DFT results

formula & symmetry & theory & result \\
\hline
RuPt$_2$Sn$_4$ & R$\bar{3}$m & r²SCAN & ρλ figure of merit along the worst transport axis 28.9 ×10⁻¹⁶ Ω m² \\
Li$_8$Pr$_7$Ge$_{10}$ & Cmmm & r²SCAN & ρλ figure of merit along the worst transport axis 160 ×10⁻¹⁶ Ω m² \\
Ba$_6$Ag$_5$Zn & Cmmm & r²SCAN & ρλ figure of merit along the worst transport axis 18.8 ×10⁻¹⁶ Ω m² \\
Sr$_4$Ag$_2$Au$_5$ & P2/m & r²SCAN & ρλ figure of merit along the worst transport axis 27.4 ×10⁻¹⁶ Ω m² \\
Y$_2$NiRh$_3$Ge$_4$ & P$\bar{4}$m2 & r²SCAN & ρλ figure of merit along the worst transport axis 25.7 ×10⁻¹⁶ Ω m²; current spin polarisation P 8 % \\
La3ZnGa2 & P-3m1 & r²SCAN & ρλ figure of merit along the worst transport axis 26.0 ×10⁻¹⁶ Ω m² \\
Eu2Pd2In & C2/c & r²SCAN & ρλ figure of merit along the worst transport axis 37.8 ×10⁻¹⁶ Ω m²; current spin polarisation P 1 % \\
ordered Zr$_{0.5}$Ti$_{0.5}$Mn & P4/mmm & r²SCAN & ρλ figure of merit along the worst transport axis 8.51 ×10⁻¹⁶ Ω m²; current spin polarisation P 19 % \\
SrMgZn$_2$Al$_2$ & P$\bar{3}$m1 & r²SCAN & ρλ figure of merit along the worst transport axis 19.3 ×10⁻¹⁶ Ω m² \\
RuRh$_2$PtGa$_4$ & R$\bar{3}$m & r²SCAN & ρλ figure of merit along the worst transport axis 19.7 ×10⁻¹⁶ Ω m² \\
La$_{10}$Sb$_3$Te$_3$ & P$\bar{6}$2m & r2SCAN+rVV10 & ρλ figure of merit along the worst transport axis 40.5 ×10⁻¹⁶ Ω m² \\
Sr$_3$Au$_4$Zn$_2$Al$_2$ & P$\bar{3}$m1 & r²SCAN & ρλ figure of merit along the worst transport axis 27.1 ×10⁻¹⁶ Ω m² \\
hexagonal Bi2 Ir1 Mg6 & P-62m, No. 189 & r²SCAN & ρλ figure of merit along the worst transport axis 18.9 ×10⁻¹⁶ Ω m² \\
Mn3Pd5 & Cmmm & r²SCAN & ρλ figure of merit along the worst transport axis 17.1 ×10⁻¹⁶ Ω m²; current spin polarisation P 14 % \\
Nb$_2$Se$_3$ & P3m1 & r2SCAN+rVV10 & ρλ figure of merit along the worst transport axis 161 ×10⁻¹⁶ Ω m²; current spin polarisation P 11 % \\
Sc$_3$MgNi$_4$ & R$\bar{3}$m & r²SCAN & ρλ figure of merit along the worst transport axis 9.10 ×10⁻¹⁶ Ω m² \\
Ni3Pt & P4/mmm & r²SCAN & ρλ figure of merit along the worst transport axis 6.36 ×10⁻¹⁶ Ω m²; current spin polarisation P 20 % \\
HfRuGa & P$\bar{6}$2m & r²SCAN & ρλ figure of merit along the worst transport axis 16.5 ×10⁻¹⁶ Ω m² \\
Mg2IrPt & P4/mmm & r²SCAN & ρλ figure of merit along the worst transport axis 14.9 ×10⁻¹⁶ Ω m² \\
Sr$_2$PtAuN & P4/mmm & r²SCAN & ρλ figure of merit along the worst transport axis 27.3 ×10⁻¹⁶ Ω m² \\
Pt$_2$Ga$_2$Bi & I4/mmm & r²SCAN & ρλ figure of merit along the worst transport axis 16.4 ×10⁻¹⁶ Ω m² \\
La$_2$RhIrB$_2$N$_2$ & P$\bar{4}$m2 & r²SCAN & ρλ figure of merit along the worst transport axis 27.1 ×10⁻¹⁶ Ω m² \\
ErIrGe$_2$ & Immm & r²SCAN & ρλ figure of merit along the worst transport axis 47.4 ×10⁻¹⁶ Ω m² \\
La$_2$PtAu & P2$_1$/m & r²SCAN & ρλ figure of merit along the worst transport axis 15.6 ×10⁻¹⁶ Ω m² \\